crystal; space group; case; theory; remark; result
(001)-oriented tetragonal SrRh2As2 surface; I4/mmm; -; the study of adsorption in HSE06 (starting from r²SCAN's structures); -; "adsorption energy of H by HSE06 0.53 eV; adsorption energy of CO by HSE06 -0.411 eV; adsorption energy of H less that of CO by HSE06 0.94 eV"
(110)-oriented cubic Cu6CdGeS8 surface; F-43m; -; the study of adsorption in HSE06 (starting from r²SCAN's structures); -; adsorption energy of H by HSE06 -0.96 eV
(101)-oriented monoclinic CaCu surface; P21/m; -; the study of adsorption in HSE06 (starting from r²SCAN's structures); -; adsorption energy of H by HSE06 -0.585 eV
(110)-oriented orthorhombic ScPt2Si surface; Pnma; -; the study of adsorption in HSE06 (starting from r²SCAN's structures); -; "adsorption energy of H by HSE06 -0.81 eV; adsorption energy of CO by HSE06 -1.61 eV; adsorption energy of H less that of CO by HSE06 0.80 eV"
AlSb; F-43m; (110) surface; the study of adsorption in HSE06 (starting from r²SCAN's structures); -; adsorption energy of H by HSE06 0.52 eV
(221)-oriented orthorhombic Ni5Be3 surface; Cmmm; -; the study of adsorption in HSE06 (starting from r²SCAN's structures); -; "adsorption energy of H by HSE06 -1.01 eV; adsorption energy of CH3 by HSE06 0.05 eV; adsorption energy of H less that of CH3 by HSE06 -1.07 eV"
(0001)-oriented rhombohedral Th4C2O surface; R-3m; -; the study of adsorption in HSE06 (starting from r²SCAN's structures); -; adsorption energy of H by HSE06 -1.19 eV
(102)-oriented tetragonal Cu2BeSiTe4 surface; I-42m; slab: large; the study of adsorption in HSE06 (starting from r²SCAN+rVV10's structures); at this coverage; adsorption energy of H by HSE06 -0.71 eV
Ba6Ga2O8(O2); I4/m; (101) surface; the study of adsorption in HSE06 (starting from r²SCAN's structures); at this coverage; adsorption energy of H by HSE06 0.24 eV
(0001)-oriented hexagonal GaHf3N2 surface; P63/mmc; -; the study of adsorption in HSE06 (starting from r²SCAN's structures); -; "adsorption energy of H by HSE06 -1.44 eV; adsorption energy of N by HSE06 -3.29 eV; adsorption energy of H less that of N by HSE06 1.85 eV"
(11-1)-oriented monoclinic Cs2AsTe3 surface; P21/c; -; the study of adsorption in HSE06 (starting from r²SCAN+rVV10's structures); -; adsorption energy of H by HSE06 0.68 eV
tetragonal HoAsO4 (holmium arsenate); I41/amd; (100) slab; the study of adsorption in HSE06 (starting from r²SCAN's structures); -; adsorption energy of H by HSE06 0.75 eV
(20-1)-oriented monoclinic Tl2Sn2S3 surface; C2/c; -; the study of adsorption in HSE06 (starting from r²SCAN+rVV10's structures); at this coverage; adsorption energy of H by HSE06 1.02 eV
Pt3Tl2; P63/mmc; (0001) surface; the study of adsorption in HSE06 (starting from r²SCAN's structures); -; "adsorption energy of H by HSE06 -0.92 eV; adsorption energy of CO by HSE06 -2.05 eV; adsorption energy of H less that of CO by HSE06 1.13 eV"
Nb10Ge7; P-31m; (0001) surface; the study of adsorption in HSE06 (starting from r²SCAN's structures); -; "adsorption energy of H by HSE06 -1.06 eV; adsorption energy of N by HSE06 -2.34 eV; adsorption energy of H less that of N by HSE06 1.28 eV"
(01-15)-oriented rhombohedral Hf2TiN2 surface; R-3m; -; the study of adsorption in HSE06 (starting from r²SCAN's structures); -; adsorption energy of H by HSE06 -1.54 eV